Computed values

formula & space group & case & method & remark & step dipole per period along the edge (positive values lower the work function) [D] \\
\hline
TiN & Fm-3m & [11-2]-oriented open step on the titanium-terminated (111) face, unreconstructed, one layer high, from the vicinal (243) surface with terraces 8.9 Å wide, lowest-energy edge termination in PBEsol at midway chemical potentials, whose least coordinated atom is Ti with 3 neighbours, with 1 more N atom per period than the crystal and its terraces would have & DFT-PBEsol & such dipoles came out smaller than the few measured ones & 0.882 \\
Pt & Fm-3m & [011] step on the (100) surface, unreconstructed, one layer high, from the vicinal (5 -1 1) surface with terraces 6.9 Å wide & RPBE on rescaled PBEsol geometries & such dipoles came out smaller than the few measured ones & 0.005 \\